Computed values

At the optB88-vdW//rev-vdW-DF2 level, SiClI<sub>3</sub>(ads) → SiI<sub>3</sub>(ads) + Cl(ads) on NiSi(010) (Ni/Si termination, b < a < c) (remark: the same calculation in rev-vdW-DF2 missed its lab check; it probably has a faster way to split; only an estimate, as no saddle converged; a reactant or product has no intact minimum) shows an E<sub>TS</sub> − E(gas-phase reactant) of -1.55 eV.

At the HSE06 hybrid DFT level, Si on Hf's site next to Ti on Hf's site in HfSiO4 (I41/amd) (charge -1, spin 1/2, about Cs symmetry, nucleus: O with 1 Si at 1.63 Å, 1 Ti at 2.11 Å and 1 Hf at 2.23 Å, 2.11 Å from the atom with the most spin, mean of 2 alike) shows a p-orbital spin population in the atom's PAW sphere of -0.005 electrons.

At the r²SCAN+rVV10 level, the etch step (*C)3CH + NF2(g) → (*C)3C• + NHF2(g) (NF2• taking H) on diamond(111) with one H on each top C atom (A<sub>cell</sub> = 0.88 nm²) shows a N-H distance at the transition state (a bond that the reaction forms) of 1.21 Å, a scissile C–H bond length in the transition structure of 1.51 Å and a lower bound for the imaginary wavenumber at the transition state of 1252 cm⁻¹.

According to DFT-LDA, a bilayer of GaSe-type GaInSe2 (Se-Ga-In-Se from the bottom) on SnSe2 sliding from AbC AccA to AbC BaaB stacking (stacking notation starts at the bottom, capitals mark anions, common in-plane lattice imposed on the layers) (remark: not checked against measurements) has an a of 3.797 Å, an electrostatic potential step change (top − bottom, in vacuum) of -118.9 mV, an out-of-plane 2D switchable polarisation (magnitude of ΔP<sub>z</sub>/2) of 0.527 pC/m, a ΔE<sub>s</sub> per unit cell, starting from AbC AccA stacking of 22.37 meV per unit cell, an areal sliding barrier from AbC AccA stacking of 1.792 meV Å⁻² and an energy barrier to sliding out of AbC BaaB stacking of 15.48 meV per unit cell.

According to DFT (PBEsol), the band of the symmetric Ge-H stretch of GeH2 bonded to Ge and Si (one mode per cell) at the reacting site after the step Ge2H6(g) → Ge2H5* + H* (at the two atoms of one dimer (bare Si and bare Si)) on (2×1) Si(001) with H termination everywhere else (2.4 nm² per periodic cell) (remark: the product may have lower forms) has a harm. freq. of 2032 cm⁻¹.

According to r2SCAN meta-GGA, an isolated 1.45 nm thick (010) slab of platinum silicide (Pnma, #62) (8-layer slab) has an electronic density of states at the Fermi energy, N(E<sub>F</sub>) of 0.310 states/(eV atom).

At the rev-vdW-DF2 level, an ordered monolayer of the amine C12H27N (R-NH2 → RNH2*, R = dodecyl) on clean AlN(10-10) surface (2-molecule cell, 2.59 molecules/nm²) (remark: this kind of calculation missed its lab check; such tilts were far too large; protons moved, so the layer isn't quite the equation's product) shows an average tilt of the tails away from the perpendicular to the surface of 63 deg.

According to HSE06 hybrid DFT, interstitial O near the a-HfO<sub>2</sub>/a-In<sub>2</sub>O<sub>3</sub> interface (interface 2, depth 3.0 Å into a-HfO<sub>2</sub>, CN(Hf) = 3 and CN(O) = 1 for charge 0, CN(Hf) = 3 for charge -2) (remark: one site in one model) has a total spin moment in charge state -1 of 1 μB, a length of the shortest bond formed by the O atom, with Hf, charge state -1 of 2.126 Å, a partial charge of the oxygen atom from intrinsic atomic orbitals, charge state -1 of -0.65 e and a Hirshfeld spin on the main spin-bearing atom, O, q = -1 of 0.50 μB.